DFT results

When Mn-doped polar orthorhombic HfO<sub>2</sub> (Pca2₁) with Mn on 6.25% of cation sites and charge-compensating vacancies on 3.12% of O sites (σ = 0, Hf<sub>30</sub>Mn<sub>2</sub>O<sub>62</sub> SQS (one configuration), monodomain, direction 1 = longest axis, direction 3 = +P defined from the fluorite structure) is calculated with PBEsol (remark: not checked against measurements), the piezoelectric coefficient d<sub>33</sub> is -1.6 pm/V, the piezoelectric coefficient d<sub>31</sub> is -2.6 pm/V, the piezoelectric coefficient d<sub>32</sub> is -2.3 pm/V, the piezoelectric coefficient d<sub>15</sub> is -2.6 pm/V, the piezoelectric coefficient d<sub>24</sub> is 7.2 pm/V and the effective thin-film piezoelectric constant d33,f, clamped in plane, along c is -3.11 pm/V. When a freestanding HfO<sub>2</sub> membrane with (001) faces and 8 cation layers, derived from the tetragonal P42/nmc polymorph (hkl relative to a 3.6 Å × 3.6 Å × 5.2 Å cell, unpassivated) is calculated with r2SCAN on r2SCAN+rVV10 geometries (remark: not checked against measurements), the surface formation energy (mean of both faces) is 1.49 J/m2, the E<sub>rel</sub> (reference: bulk monoclinic P21/c) is 442.3 meV per cation, the energy of the parent bulk crystal relative to the bulk monoclinic (P21/c) phase is 147.5 meV per cation and the magnitude of the vacuum potential step across the slab is 0.00 eV. When a free-standing 0.78 nm thick (001) film of MoSi<sub>2</sub> in I4/mmm (6 atomic layers, Si termination top and bottom, bulk-truncated d<sub>12</sub>(Si–Mo) = 1.29 Å, ordered O adatoms (9.7 nm⁻²) on the top face only, 300 K, I ∥ [010]) is calculated with PBEsol on rescaled r2SCAN geometries (remark: not checked against measurements; partly reconstructed from the ideal cut), the Sharvin conductance per unit width with E<sub>F</sub> shifted by -0.2 eV is 4.11 G₀/nm, the Sharvin conductance per unit width with E<sub>F</sub> shifted by -0.1 eV is 3.82 G₀/nm, the Sharvin conductance per unit width with E<sub>F</sub> shifted by +0.1 eV is 3.59 G₀/nm and the Sharvin conductance per unit width with E<sub>F</sub> shifted by +0.2 eV is 5.04 G₀/nm. When the gas-phase reaction InH2(NEt2) → InH3 + EtN=CHMe is calculated with ωB97M(2)//PBE0-D3(BJ) (remark: not checked against measurements), the enthalpy change of the reaction at 298 K is 94.0 kJ mol⁻¹. We ran r2SCAN on the fcc Cu(111) / about 10 Å of melt-quenched Ta / fcc Cu(111) junction (most stable of 3 small sampled cells, bottom-to-top order, close-packed rows aligned, the two electrodes aligned) (remark: a learned potential made the glass; the film is partly ordered) and found that its net Bader charge per unit area of the lower Cu is -3.7 e/nm², its Q<sub>Bader</sub>/A of the Ta is 7.4 e/nm² and its top Cu net Bader charge per unit interface area is -3.7 e/nm². When a Ru<sub>Ga</sub> center in GaN (overall spin moment 1 μB when the defect charge is 0, 2 μB when it is -1, metastable arrangement when it is -1) is calculated with DD-r2SCAN (remark: a lower electronic state was found; the carrier changes its orbital on the way; such barriers missed their lab check, and real ones can be far lower), the classical electron-capture energy barrier from the crossing of the configuration-coordinate curves, initial charge 0 is 0.01 eV, the Marcus activation energy for electron capture by the defect in charge state 0 is 0.01 eV and the activation barrier for capture of a hole at charge -1, Marcus model is 2.49 eV. When Ca-substituted Pbca Hf<sub>0.5</sub>Zr<sub>0.5</sub>O<sub>2</sub> (3.12% of cation sites) carrying both compensating (1.56%) and uncompensated (1.56%) vacancies on the O sublattice (unstressed, disorder represented by a single Zr<sub>16</sub>Hf<sub>15</sub>CaO<sub>62</sub> quasirandom cell) is calculated with r2SCAN+rVV10, the mean Bader net atomic charge on calcium is 1.59 e, the mean Bader net atomic charge on hafnium is 2.72 e, the mean Bader net atomic charge on zirconium is 2.62 e and the mean Bader net atomic charge on oxygen is -1.36 e. We ran r2SCAN+rVV10 on bis(cyclopentadienyl)dihydridomolybdenum adsorbed on a full inhibitor layer of butanethiol (bound by BuSH → C4H9S* + ½ H2; 5.9 per nm²), less one molecule per cell, on bare (110) face of molybdenum (1.54 nm² of surface per supercell) (remark: not checked against measurements) and found that its adsorption energy of the intact molecule, negative when bound is -0.49 eV. We ran r2SCAN on Ta on Cu's site at the coherent twin boundary on (111) in Cu in Fm-3m (remark: this method missed its lab check) and found that its change in fault energy per 1% of sites, estimated for a dilute random solid solution is 1.1 mJ/m². We ran r2SCAN on O trapped at a vacancy of Ni in Ni<sub>3</sub>Si in Pm-3m (O coordinated by 1 Si and 2 Ni) and found that its Bader charge on O is -1.30 e and its Bader atomic volume of oxygen is 9.6 Å³. When a free-standing 2.97 nm thick (111) film of Nb in Im-3m (31-layer slab) is calculated with PBEsol on rescaled r2SCAN geometries (remark: a slightly lower magnetic state may exist), the g(E<sub>F</sub>), electronic density of states per atom at the Fermi level is 1.37 states/(eV atom). We ran B2GP-PLYP-D3(BJ)//ωB97X-D3(BJ) on the gas-phase dissociative electron attachment e⁻ + SiMe2(nPr) → SiMe2 + nPr⁻ (remark: not checked against measurements) and found that its thermodynamic threshold energy at 0 K is 2.67 eV. When the reaction O-H* + MoO2Cl2 → O-MoO2Cl* + HCl at a full inhibitor layer of trimethoxy(propyl)silane (bound by Si(nPr)(OMe)3 + H* → SiC5H13O2* + CH4O; 2.3 per nm²) on hydroxylated ZrO<sub>2</sub>(-111) in the monoclinic phase, with 4.5 bridging OH/nm² (1.33 nm² of surface per supercell) is calculated with ωB97M-V//r2SCAN+rVV10 (remark: not checked against measurements; other bonds change too), the ΔE, separated reactants → adsorbed products is 0.44 eV and the E(separated products) − E(separated reactants) is -0.36 eV. When the reaction Mo(MeCp)(CO)2(NO) → Mo(CO)2(NO)* + MeCp* (opening one of the surface's Si-Si bonds; Mo(MeCp)(CO)2(NO) = dicarbonyl(methylcyclopentadienyl)(nitrosyl)molybdenum) on Si(100)-(2×1), with one H on each dimer atom (1.18 nm² cell, gas at 10 Pa) is calculated with transition-state theory on r2SCAN+rVV10 (remark: this method missed its lab check on sticking probabilities; a lower path may exist; the product can fall back, so it assumes a further step that takes 1 s; with estimated vibrations), the log10(net TOF / s⁻¹) at 150 °C, without competing reactions is -36.1, the log10(net TOF / s⁻¹) at 250 °C, without competing reactions is -31.9, the log10(net TOF / s⁻¹) at 350 °C, without competing reactions is -29.1 and the log10(net TOF / s⁻¹) at 450 °C, without competing reactions is -27.0. When an isolated neutral Ar–Xe atom pair (minimum-energy electronic state among those found) is calculated with scalar-relativistic r2SCAN, the highest occupied one-electron energy level at an internuclear separation of 1.2 Å is -2.68 eV, the highest occupied one-electron energy level at an internuclear separation of 1.3 Å is -2.10 eV, the highest occupied one-electron energy level at an internuclear separation of 1.4 Å is -2.86 eV, the highest occupied one-electron energy level at an internuclear separation of 1.5 Å is -2.85 eV, the highest occupied one-electron energy level at an internuclear separation of 1.6 Å is -2.79 eV and the highest occupied one-electron energy level at an internuclear separation of 1.8 Å is -3.12 eV. When the reaction NH* + O* → OH* + N* on Si-terminated CoSi2(111) precovered with 5.4 SiCl per nm² (slab area 1.12 × 10⁻¹⁴ cm² per cell) is calculated with RPBE//rev-vdW-DF2 (remark: the products may have a lower form, or attract; only an estimate, as no saddle converged; the top lies below the separated reactants or products), the reverse E<sub>a</sub> relative to isolated adsorbed products is -0.17 eV.